Crystal & Symmetry & System & Theory & Result \\
\hline
EuNiSi & I4$_1$md, no. 109 & - & r2SCAN meta-GGA & density 6.78 g cm⁻³; decomposition energy (negative if stable) 91 meV per atom; atomization energy per atom 4.39 eV per atom; Fermi-level density of states 0.94 per eV per atom \\
SiB$_3$O$_6$ & C2, no. 5 & - & GGA-PBE & density 0.89 g cm⁻³; decomposition energy (negative if stable) 66 meV per atom; atomization energy per atom 6.56 eV per atom \\
NaVF$_6$ & R$\bar{3}$, no. 148 & NM calculation & r2SCAN+U & density 2.74 g cm⁻³ \\
Ba$_2$MnTcO$_6$ & Fm$\bar{3}$m, no. 225 & - & r2SCAN+U & density 6.40 g cm⁻³; decomposition energy (negative if stable) 27 meV per atom; Fermi-level density of states 0.37 per eV per atom \\